Computed values

| Crystal | Symmetry | System | Functional | Remark | Result |
|---|---|---|---|---|---|
| Si dangling bond bonded to three C atoms near the interface between nitrided SiO2 and the polar faces of 4H-SiC | - | 0.7 Å into the 4H-SiC from interface 1, the Si face, (0001), of 4H-SiC against nitrided SiO2, total charge 0, reaction: Si-H + HF → Si-F + H2 | r²SCAN | one path at one site in one model; the products have a lower arrangement; only H's modes are counted; not checked against measurements | zero-point vibrational energy (ZPVE) correction to the forward barrier height, with H -0.129 eV; ΔZPE of the forward barrier for D -0.091 eV; zero-point energy correction to the reverse barrier for hydrogen -0.006 eV; zero-point correction to the reverse barrier with deuterium -0.004 eV; reaction ZPE change, products minus reactants, with ¹H -0.123 eV; ZPE correction to the reaction energy (D) -0.087 eV |
| amorphous phase of In-Ga-Zn-O with 5:1:6 cation stoichiometry | - | O atom (bonded to 1 In, 1 Ga and 2 Zn; to 1 In, 1 Ga and 1 Zn without the defect; 3.66 Å from the defect) at an O vacancy holding one H (charge +1; as H on metal; the missing O was bonded to 2 In and 2 Zn; nearest metals Zn at 2.0 Å, In at 2.1 Å, In at 2.1 Å, Ga at 3.7 Å and Ga at 3.7 Å) | HSE06 on r²SCAN geometries | such values missed their lab check; a learned potential made the glass; includes a lasting rearrangement of the glass | ¹⁷O quadrupole coupling constant (C_Q) 2.80 MHz |
| 4H-SiC | P63mc | Mn on Si's site, 4H polytype, quasi-cubic (k) Si site, charge -1, 4 unpaired electrons, no free-carrier scattering, 1e20 defects/cm³ | HSE06 (partly with r²SCAN force constants) + T-matrix and Boltzmann transport | the same calculation in r2SCAN missed its lab check on dopants that give free carriers; the defect's scattering is probably a little low; leaves out scattering by the defect's spin or reorientation; rough, as its electronic state depends on the k-points | mean defect-induced phonon scattering rate at 2 THz 0.76 ns⁻¹; mean defect-induced phonon scattering rate at 3 THz 4.9 ns⁻¹; mean defect-induced phonon scattering rate at 4 THz 30 ns⁻¹; mean defect-induced phonon scattering rate at 6 THz 260 ns⁻¹; mean defect-induced phonon scattering rate at 8 THz 140 ns⁻¹; mean defect-induced phonon scattering rate at 12 THz 100 ns⁻¹ |
| TiB2 | P6/mmm, hexagonal | Y_Ti, rich limits set by the pure elements or spontaneous vacancies, ignoring other compounds | optB86b-vdW on r²SCAN geometries | not checked against measurements; may not be converged with the cell's size | defect formation energy of dissolved Y, Ti-rich chemical potentials, bulk Y reference 2.68 eV; defect formation energy of dissolved Y, B-rich chemical potentials, bulk Y reference -0.61 eV |
| InGaZnO4 (amorphous, low density, 5.24 g/cm³) | - | In atom (neighbours O at 2.09, 2.10, 2.11, 2.24 and 2.42 Å; nearest metal Ga at 3.05 Å; 3.4 Å from the defect) at interstitial H (charge +1; as a hydroxyl; nearest metals Zn at 2.4 Å, Zn at 2.4 Å, Zn at 2.7 Å, In at 2.8 Å and Ga at 2.9 Å) | r²SCAN ΔSCF | not checked against measurements; a learned potential made the glass; includes a lasting rearrangement of the glass; without the cell's charged background, about 0.2 eV higher per unit of positive charge | In 3d BE shift vs. mean In BE of the defect-free film 0.34 eV |
| clean (111) surface of aluminum | - | Co atom (bonded to 4 C, and to 3 Al of the surface) of intact adsorbed CoCp(CO)2, coverage 0.91 per nm² | r²SCAN ΔSCF on r²SCAN+rVV10 geometries | its lab check passed, but had no case like this; partly dissociated, with a bond stretched by over 18%; its calibration, in a metal, may not carry over; less sure for a transition metal in a compound | Co 2p3/2 binding energy (referenced to the Fermi level, calibrated to one measured line) 779.36 eV |
| theta-Al2O3 | - | Si_Al–Si_Al center, charge -1, spin 1/2, on the Al site with 4 O at a mean 1.77 Å and the Al site with 6 O at a mean 1.93 Å, about Cs symmetry, nucleus: O with 4 Al at 1.82 to 2.00 Å, 3.71 Å from the atom with the most spin, mean of 2 alike | HSE | this charge is never the stable one | isotropic part of the ¹⁷O hyperfine tensor -32.2 MHz; ¹⁷O anisotropic HFCC A_aniso (A∥ = A_iso + 2A_aniso) -3.30 MHz; e²qQ/h for ¹⁷O -1.02 MHz; asymmetry parameter of the electric-field-gradient (EFG) tensor 0.09; spin density integrated over the atom's Voronoi cell 0.032 electrons; s-orbital spin population in the atom's PAW sphere 0.004 electrons |
| Rh atom dissolved interstitially in amorphous Al2SiO5 | - | charge +1, mean over cells | PBEsol on r²SCAN geometries | not checked against measurements; a learned potential made the glass; an electronic state is unsure | effective migration barrier over 10 Å, measured from the lowest site 1.82 eV |
| InAlP2 (P-4m2) with Sn on 6.25% of the Al sites (6.8×10²⁰ cm⁻³) | - | ordered alloy, periodic array of neutral dopants, at the undoped r2SCAN lattice, no spin-orbit coupling | TASK on r²SCAN geometries | not checked against measurements; other states lie between the host-like edges; the band edge that is followed isn't the host's outermost in this method | computed energy gap change due to doping, between the band edges of host character -0.011 eV |
| anatase-type TiO2 with a clean exposed (101) plane | - | ordered monolayer of the thiol C11H25NS (R-SH → RS* + H*, R = 11-aminoundecyl, H* on a surface anion), 3.45 molecules per nm², 2 per cell | rev-vdW-DF2 | this kind of calculation missed its lab check; protons moved, so the layer isn't quite the equation's product | adlayer thickness from the outermost atom of the uncoated surface to that of the adsorbates, disregarding hydrogen 11.4 Å |
| zircon-type HfSiO4 | - | Y_Hf–Al_Si center, charge -1, spin 1/2, about Cs symmetry, nucleus: Al with 4 O at 1.70 to 1.79 Å, part of the defect, 1.79 Å from the atom with the most spin | r²SCAN on HSE06 geometries | the sign means little, as η is near 1 | ²⁷Al quadrupolar coupling constant -12.6 MHz |
| 1.4×10²¹ cm⁻³ C-doped InAlP2 (P-4m2 host, Al-site dopant fraction 12.5%) | - | ordered alloy, periodic array of neutral dopants, at the undoped r2SCAN lattice, site symmetry m, no spin-orbit coupling | TASK on r²SCAN geometries | not checked against measurements; another form is close in energy, and other methods may prefer it; the valence band edge is ill-defined | computed average minority-spin C p-level energy in the gap above the valence-band edge 1.71 eV; computed bottom of the minority-spin C p level in the gap above the valence band edge 1.62 eV; computed maximum energy of the minority-spin C p-derived gap states above the VBM 1.79 eV; electron filling of the spin-minority C p-derived gap level 0.0 %; on-site C contribution to the minority-channel C p state in the forbidden gap 34 % |
| β-Ga2O3(010) (clean surface) | - | etch step Cl2(g) → Cl (on 1 O) + Cl (on 2 Ga), with the surface's O-Ga formed (Cl2 breaking its Cl-Cl bond), 1.37 nm² cell | r²SCAN+rVV10 | the surface is metastable, as it has a lower form | ZPE correction to E_a (adsorbed state → TS) 0.00 eV; zero-point correction to the barrier measured from the separated reactants 0.03 eV; zero-point energy correction to the adsorption energy prior to reaction 0.03 eV; ZPE(product) − ZPE(separated reactants) 0.04 eV |
| indium gallium oxide (amorphous, 2 In per 1 Ga) | - | O atom (bonded to 3 In and 1 Ga; 3.64 Å from the defect) at interstitial H (charge -1; as a hydroxyl; nearest metals In at 2.5 Å, In at 2.7 Å, In at 2.7 Å, In at 2.7 Å and In at 2.8 Å) | LAK on r²SCAN geometries | such values missed their lab check; a learned potential made the glass; metals trap two of the electrons, and in HSE06 such forms are almost never as stable as charge +1; includes a lasting rearrangement of the glass; the sign means little, as η is near 1 | ¹⁷O quadrupole coupling constant (C_Q) -2.81 MHz |
| TiC | Fm-3m, cubic | solute V atoms, rich limits set by the pure elements or spontaneous vacancies, ignoring other compounds | r²SCAN | not checked against measurements | equilibrium E_a for interstitial diffusion from the ground-state site, Ti-rich 8.14 eV; equilibrium E_a for interstitial diffusion from the ground-state site, C-rich 8.94 eV |
| B-Ta2O5 | C2/c | B on O's site, on the 8f site with 2 Ta neighbours at a mean 1.92 Å | DD-RSH-CAM | this charge state isn't settled | distance between B and its nearest neighbor O in the +5 charge state 1.40 Å; displacement of B from the lattice site in charge state +5 2.22 Å; distance between B and its nearest neighbor O in the +3 charge state 1.35 Å; displacement of B from the lattice site in charge state +3 1.65 Å; distance between B and its nearest neighbor O in the -1 charge state 1.39 Å; displacement of B from the lattice site in charge state -1 1.30 Å |
| sinoite (Si2N2O) | - | v_Si–F_O center, charge -2, C1 symmetry, atom: the defect's F, with 1 Si as neighbours | HSE06 at r²SCAN's lattice | - | largest wavenumber from the one-atom partial Hessian (rest of the lattice frozen) 731 1/cm |
| cubic dysprosium oxide | - | Ag substitutional on Dy, at the 8a Wyckoff position with 6 O nearest neighbours, average distance 2.28 Å | r²SCAN with HSE06 band edges | less sure for a partly filled d or f shell; the host's gap may be too narrow | (2-/1-) defect level above the top of the valence band 2.61 eV; (2-/1-) defect level below the bottom of the conduction band 2.84 eV |
| amorphous In-Ga-Zn oxide (In:Ga:Zn = 1:2:1) | - | O atom (bonded to 1 In, 1 Ga and 1 Zn; 3.27 Å from the defect) at an O vacancy (charge +2; the missing O was bonded to 1 In and 2 Ga; nearest metals Ga at 2.1 Å, Ga at 2.3 Å, In at 3.2 Å, In at 3.4 Å and Ga at 3.5 Å) | LAK on r²SCAN geometries | such values missed their lab check; a learned potential made the glass; the structure isn't a minimum in HSE06; includes a lasting rearrangement of the glass | ¹⁷O quadrupole coupling constant (C_Q) 3.92 MHz |
| a-HfO2 on monolayer WS2 | - | O atom (bonded to 3 Hf at 2.00 to 2.18 Å; 2.4 Å from the defect's centre; 4.1 Å into the amorphous HfO2 from the interface) at an O vacancy (charge +1; spin moment 1 μB; 3.2 Å into the amorphous HfO2 from the interface) in a stack | PBEsol ΔSCF on HSE06+D3(BJ) geometries | atoms' shifts narrowly missed their lab check; one small model of the interface; the mean of any spin-split line | O 1s binding energy shift with respect to the same atom without the defect 0.40 eV |
| indium zinc oxide (amorphous, 2 In per 1 Zn) | - | Zn atom (neighbours O at 1.91, 2.03 and 2.05 Å; H at 1.67 Å; nearest metal Zn at 2.84 Å; 1.67 Å from the defect) at interstitial H (charge -1; as H on metal; nearest metals Zn at 1.7 Å, In at 2.1 Å, In at 3.0 Å, Zn at 3.3 Å and In at 3.9 Å) | LAK ΔSCF on r²SCAN geometries | not checked against measurements; a learned potential made the glass; usually not the lowest form at this charge; without the cell's charged background, about 0.2 eV higher per unit of positive charge | Zn 2p BE shift vs. mean Zn BE of the defect-free film -0.09 eV |
| the gas-phase oxidative addition RhH(PF3)3 + NH3 → RhH2(NH2)(PF3)3 | - | - | r²SCAN-D4//ωB97X-D3(BJ) | the same calculation in ωB97M-V missed its lab check on activation energies; the saddle lies below the product | enthalpy of the singlet transition state relative to the separated reactants at 298 K 101.2 kJ/mol |
| nitrogen on the oxygen site with added hydrogen near the interface of a-SiO2 on a-InGaZnO4 | - | 6.3 Å into the amorphous InGaZnO4 from interface 2 | r²SCAN | one site in one model; not checked against measurements | hydrogen binding energy (positive when bound, relative to the free atom) for a charge-conserving reaction at q = 0 4.28 eV; binding energy with respect to atomic H (positive = exothermic binding) at E_F = E_C of amorphous InGaZnO4 4.06 eV |
| single Si adatom on R-3m CaSi2(11-20) with mixed Ca/Si termination | - | top atoms shifted to the lowest form found in the cut's own cell | GGA-PBEsol | not checked against measurements; may depend on the cell's size; this form of the face wouldn't be stable in equilibrium | effective formation energy with chemical potentials set by the stoichiometric bulk crystal at 300 °C -0.14 eV |